DFT results

Compound	Symmetry	Functional	Electronic density of states near the Fermi level (within about 0.2 eV) [states/eV per atom]
Mo1 S2	P63mc, no. 186	MS-PBEl	0.413